First-principles data

We ran PBE+D3(BJ) on Ga at the Zn position (site 2 of 4) in monoclinic MgZn2O3 [Cm, monoclinic] (sublattice concentration 1/12) (remark: doubtful: it includes the strain energy of another functional's geometry) and found that its ΔE_sub is -0.07 eV.

When InAlO3 [C2/m] is calculated with MACE-MPA-0 (machine-learned potential), the atomic volume is 12.2 Å³/atom.

We ran DFT (r2SCAN) on a (11-20)-oriented rhombohedral CaGeSi surface [R3m, rhombohedral] (7.8-Å-thick slab) and found that its surface energy is 1.04 J/m^2.

When a (100)-oriented monoclinic Ba2CaB2O6 surface [C2/m, monoclinic] (8.4-Å-thick slab) is calculated with HSE06@PBE, the ionization potential is 5.31 eV.

We ran DFT-PBE on HfTiSi2 [P21/m] (remark: doubtful: it includes the strain energy of another functional's geometry) and found that its E_form is -0.78 eV per atom.

We ran PW91 on the (001) surface of TiPtSi [Pnma] (11.1 Å film) and found that its work function is 3.98 eV.

When the neutral Li self-interstitial in rhombohedral Li2Si [R-3m, rhombohedral] (24-atom cell, Si-rich growth conditions) is calculated with DFT-PBEsol, the formation energy E_f is -0.39 eV.

When Cl at the S position in hexagonal NbMoS2Se2 [P-6m2, hexagonal] (sublattice concentration 1/8) is calculated with GFN1-xTB (tight binding), the density of states N(E) averaged over approximately EF ± 0.4 eV is 0.458 states/eV per atom.

Measurements on bulk AlP (F-43m) find a band gap of 2.4 eV (300 K). We ran PBE0@PBE on a (11-20)-oriented wurtzite AlP surface [P6_3mc, hexagonal] (3.9-Å-thick slab) and found that its calculated bandgap energy is 3.71 eV.

When a neutral In-on-Ga antisite (6-fold site) in monoclinic InGa2AlO6 [Cm, monoclinic] (vs. pure elements, 30 atoms/cell) is calculated with SevenNet-0+D3(BJ) (machine-learned potential), the formation energy E_f is 0.59 eV.

We ran DFT (r2SCAN) on a sheet of LaYGeI2 [R3m] (2 layers) (remark: doubtful) and found that its CBM depth below vacuum is 4.69 eV.

When a (001)-oriented B1 PbTe surface (9.7-Å-thick slab) is calculated with DFT-PBEsol, the mean nearest-neighbor separation is 3.126 angstrom, the slab thickness between the outermost nuclei is 6.358 angstrom and the minimum atomic pair distance r_min is 3.073 angstrom.

We ran DFT (r2SCAN) on a (110)-oriented half-Heusler NbRuSb surface [F-43m, cubic] (8.7-Å-thick slab) and found that its mean nearest-neighbor separation is 2.543 angstrom, its slab thickness between the outermost nuclei is 6.952 angstrom and its minimum atomic pair distance r_min is 2.441 angstrom.

When a neutral Ba-on-Cd antisite (site 1 of 2) in trigonal BaSrCd4As4 [P-3m1, trigonal] (30-site supercell) is calculated with DFT (r2SCAN), the mean radial displacement of the defect's first coordination shell (positive outward) is 0.232 angstrom and the maximum displacement of a host atom from its unrelaxed position is 0.262 angstrom.

We ran DFT (LDA) on a 2D form of monoclinic CrCl3 [C2/m, monoclinic] (1 layer thick) and found that its maximum atom-resolved spin moment is 2.717 Bohr magnetons.

When the (100) surface of NbVO5 [Pmn21] (5.6 Å film) is calculated with DFT (r2SCAN), the ionization potential is 7.58 eV.

We ran DFT-PBEsol on the (11-20) surface of MgZnO2 [P3m1] (4.9 Å film) and found that its surface energy is 1.28 J/m^2.

When Al at the Sn position in cubic IrSn2 [Fm-3m, cubic] (sublattice concentration 1/16) is calculated with DFT-PBE, the density of states N(E) averaged over approximately EF ± 0.4 eV is 0.449 states/eV per atom.

We ran DFT-PBE on the (010) surface of monoclinic HfO2 [P21/c] (10.4 Å film) (remark: doubtful: the cell's symmetry or starting geometry may have kept it from a lower structure) and found that its ionization potential is 3.68 eV.

We ran PBE+D3(BJ) on a sheet of YScCl2 [P2/m] (1 layer) and found that its E_form is -1.50 eV per atom.

Experimentally, GaP (F-43m) has an ionisation energy of 5.86 eV. We ran HSE06@PBE on a (11-20)-oriented wurtzite GaP surface (3.9-Å-thick slab) and found that its ionization potential is 6.28 eV.

When a neutral Si-on-Se antisite in a sheet of HgSiCSe (in-plane strain εxx = εyy = +1.5%, 36 atoms per cell, elemental reference states) is calculated with DFT-PBE, the formation energy E_f is 0.56 eV.

We ran DFT (LDA) on a neutral Sc vacancy defect in cubic YScFe4 [F-43m, cubic] (24-site supercell) and found that its density of states N(E) averaged over approximately EF ± 0.4 eV is 1.055 states/eV per atom, its spin polarization ratio near the Fermi energy is -19.99 %, its total magnetization of the cell is 23.55 Bohr magnetons and its maximum atom-resolved spin moment is 1.631 Bohr magnetons.

We ran DFT-PBEsol on a (100)-oriented orthorhombic PbGeSSe surface [Pmn2_1, orthorhombic] (8.0-Å-thick slab) and found that its mean nearest-neighbor separation is 2.581 angstrom, its slab thickness between the outermost nuclei is 6.295 angstrom and its minimum atomic pair distance r_min is 2.387 angstrom.